Mg6MnO8 (Fm-3m), temperature: 300, grain: 20, mass of: Mn, mass: 24.3 by Boltzmann equation in r²SCAN+U, with Mn's mass set to 24.3 (remark: without scattering by spins) => lattice thermal conductivity along the b axis at 300 K (BTE, r2SCAN+U) with the atomic mass of one element modified 17.31 W m⁻¹ K⁻¹, lattice thermal conductivity along the c axis at 300 K (BTE, r2SCAN+U, one element's mass altered) 17.31 W m⁻¹ K⁻¹, r2SCAN+U mean phonon thermal conductivity κ_ph from the Boltzmann transport equation for 20 nm grains at 300 K with the mass of one atomic species altered 7.02 W m⁻¹ K⁻¹
spinel cobalt manganite, temperature: 300, mass of: Mn, mass: 300.0 by Boltzmann equation in r²SCAN+U, with Mn's mass set to 300 (remark: without scattering by spins) => lattice thermal conductivity along the b axis at 300 K (BTE, r2SCAN+U) with the atomic mass of one element modified 21.49 W m⁻¹ K⁻¹, lattice thermal conductivity along the c axis at 300 K (BTE, r2SCAN+U, one element's mass altered) 11.95 W m⁻¹ K⁻¹
Cd2Mn3O8 (No. 12), temperature: 300, mass of: Cd, mass: 300.0 by Boltzmann equation in r²SCAN+U, with Cd's mass set to 300 (remark: without scattering by spins) => lattice thermal conductivity along the b axis at 300 K (BTE, r2SCAN+U) with the atomic mass of one element modified 8.10 W m⁻¹ K⁻¹, lattice thermal conductivity along the c axis at 300 K (BTE, r2SCAN+U, one element's mass altered) 10.16 W m⁻¹ K⁻¹
MgNi4O8 (No. 166), temperature: 300, mass of: Mg, mass: 58.7 by Boltzmann equation in r²SCAN+U, with Mg's mass set to 58.7 (remark: without scattering by spins) => lattice thermal conductivity along the b axis at 300 K (BTE, r2SCAN+U) with the atomic mass of one element modified 32.00 W m⁻¹ K⁻¹, lattice thermal conductivity along the c axis at 300 K (BTE, r2SCAN+U, one element's mass altered) 8.86 W m⁻¹ K⁻¹
NiSeO4 (Cmcm), temperature: 300, mass of: Se, mass: 32.1 by Boltzmann equation in r²SCAN+U, with Se's mass set to 32.1 (remark: without scattering by spins) => lattice thermal conductivity along the b axis at 300 K (BTE, r2SCAN+U) with the atomic mass of one element modified 9.96 W m⁻¹ K⁻¹, lattice thermal conductivity along the c axis at 300 K (BTE, r2SCAN+U, one element's mass altered) 9.22 W m⁻¹ K⁻¹
Na2Mn3O7 (P-1), temperature: 300, grain: 50, mass of: Na, mass: 108.0 by Boltzmann equation in r²SCAN+U, with Na's mass set to 108 (remark: without scattering by spins) => lattice thermal conductivity along the b axis at 300 K (BTE, r2SCAN+U) with the atomic mass of one element modified 3.23 W m⁻¹ K⁻¹, lattice thermal conductivity along the c axis at 300 K (BTE, r2SCAN+U, one element's mass altered) 4.48 W m⁻¹ K⁻¹, r2SCAN+U mean phonon thermal conductivity κ_ph from the Boltzmann transport equation for 50 nm grains at 300 K with the mass of one atomic species altered 2.91 W m⁻¹ K⁻¹
Sr3ScCrO6 (No. 167), temperature: 300, mass of: Cr, mass: 192.0 by Boltzmann equation in r²SCAN+U, with Cr's mass set to 192 (remark: without scattering by spins) => lattice thermal conductivity along the b axis at 300 K (BTE, r2SCAN+U) with the atomic mass of one element modified 5.38 W m⁻¹ K⁻¹, lattice thermal conductivity along the c axis at 300 K (BTE, r2SCAN+U, one element's mass altered) 9.63 W m⁻¹ K⁻¹
ZrVCl6 (No. 163), temperature: 300, mass of: Zr, mass: 178.5 by Boltzmann equation in r²SCAN+U+rVV10, with Zr's mass set to 178.5 (remark: without scattering by spins) => lattice thermal conductivity along the b axis at 300 K (BTE, r2SCAN+U) with the atomic mass of one element modified 2.46 W m⁻¹ K⁻¹, lattice thermal conductivity along the c axis at 300 K (BTE, r2SCAN+U, one element's mass altered) 0.66 W m⁻¹ K⁻¹